First-principles data

Within transition-state theory on rev-vdW-DF2//r²SCAN+rVV10 (no better than guessing on published processes), the initial uptake of MoCl5 after the inhibitor pinacolborane (100 Pa; a layer with a one-molecule gap in each cell wherever it stays) on bare Mo(110) versus amorphous SiO2 with 4.1 OH per nm² (precursor at 10 Pa) (remark: this method missed its lab check on sticking probabilities; first steps on ideal surfaces, not a film's selectivity; one patch of a glass that a learned potential made; the slab has a lower form; this approach missed its lab check on selectivity; uptake on Mo(110) is rough; uptake on SiO2 is rough) is found to have a log10 of the uptake rate ratio of Mo(110) to SiO₂ at 250 °C of 2.0, a log10 of the uptake rate ratio of Mo(110) to SiO₂ at 400 °C of 2.5 and a log10 of the uptake rate ratio of Mo(110) to SiO₂ at 550 °C of 2.8.